DFT results

crystal & case & theory & CBM depth below vacuum [eV] \\
\hline
ruarsite (RuAsS) & (0 0 1) surface plane, terminated by As over S, from the bulk band edges & hybrid DFT (HSE06) & 4.2 \\